Computed values

O atom transfer from adsorbed MoOBr to the Si-terminated Mo3Si(110) surface, leaving MoBr* | rev-vdW-DF2 | length of the breaking Mo-O bond in the transition state: 2.41 Å | imaginary frequency of the transition state (magnitude, rigid slab): 60 1/cm | Q_ads^TS (Bader, net): -1.16 e | zero-point energy contribution to the forward activation barrier: -0.02 eV
4H-carborundum, Cl-C pair (Cl_C–C_Si), polytype 4H, defect charge +1, positions: C (4-fold Si coordination, 1.88-1.90 Å) and Si (4-fold C coordination, 1.88-1.89 Å) | r2SCAN meta-GGA | Bader charge of one C atom 4.3 Å from the defect center: -2.73 e
amorphous Al2O3 with 7.2 OH/nm², reaction OH* + CF3COOH → O2CCF3* + H2O, 1.11 nm² surface unit cell | r2SCAN+rVV10 (remark: not checked against measurements; one patch of a glass that a learned potential made; the slab has a lower form) | ΔE_rxn (separated reactants → adsorbed products): -1.42 eV | overall reaction energy, separated reactants to separated products: 0.01 eV | by-product desorption energy: 1.43 eV
the gas-phase dissociative electron attachment e⁻ + SnH3(OH) → SnH2(OH)⁻ + H | PBE0-D3(BJ)//ωB97X-D3(BJ) (remark: not checked against measurements) | thermochemical threshold E_th(0 K): 1.02 eV
In-Ga-Zn oxide (amorphous, 1:2:1 metal atomic ratio), O atom (bonded to 2 In, 1 Ga and 1 Zn; 2.84 Å from the defect) at an O vacancy holding one H (charge +1; as H on metal; the missing O was bonded to 3 Ga; nearest metals Ga at 1.7 Å, Ga at 2.7 Å, Zn at 3.2 Å, Ga at 3.3 Å and Zn at 3.5 Å) | r2SCAN meta-GGA (remark: not checked against measurements; a learned potential made the glass; without the cell's charged background, about 0.2 eV higher per unit of positive charge; with the core hole its sign may differ) | initial-state O 1s binding energy relative to the average for oxygen in the defect-free film: 0.30 eV | initial-state contribution to the O 1s binding energy shift, referenced to the same atom with no defect present: -0.10 eV
InGaZnO4 in a low-density amorphous state at 5.53 g/cm³, Zn atom (neighbours O at 1.92, 2.08, 2.11, 2.12 and 2.17 Å; nearest metal Ga at 2.90 Å; 2.27 Å from the defect) at interstitial H (charge +1; as a hydroxyl; nearest metals Zn at 2.3 Å, Zn at 2.4 Å, In at 2.5 Å, Ga at 2.7 Å and Ga at 3.4 Å) | LAK on r2SCAN geometries (remark: such values missed their lab check; a learned potential made the glass) | ⁶⁷Zn quadrupole coupling constant (C_Q): -14.5 MHz | EFG asymmetry parameter η: 0.84
clean (110) facet of W, reaction MoO2(acac)2 → C10H13MoO6* + H* (by C-H scission; MoO2(acac)2 = bis(acetylacetonato)dioxomolybdenum) at a full inhibitor layer of aniline (bound by aniline → C6H6N* + ½ H2; 2.0 per nm²), less one molecule per cell,, 1.48 nm² surface unit cell | r2SCAN+rVV10 | Bader net atomic charge of the reacting W at the saddle point: 0.23 e | Bader net atomic charge of the reacting C at the saddle point: -0.16 e | Bader net atomic charge of the reacting H at the saddle point: -0.11 e
zinc-blende GeSi, substitutional Ru on the Ge site (Ru_Ge), ordered host, 1×10²⁰ defects per cm³ in charge state 0 | PBEsol (partly with r2SCAN force constants) + T-matrix and Boltzmann transport (remark: the same calculation in r2SCAN missed its lab check; from a small supercell, whose images affect the defect strongly; the real, disordered material conducts heat much less well) | relative decrease in lattice thermal conductivity κ_L at room temperature: 37 % | thermal resistivity increment ΔW (300 K): 5.4 m K/kW